Simulation summary

[GGA-PBE] LiMg₂ (No. 194), (0001)-oriented surface, 7.6 Å thick film (remark: doubtful): density of states within about 0.2 eV of the Fermi level = 0.522 states/eV per atom
[r²SCAN] Zr₂AlN₃ (No. 139), (001)-oriented surface, 6.7 Å thick film: density of states within about 0.2 eV of the Fermi level = 0.340 states/eV per atom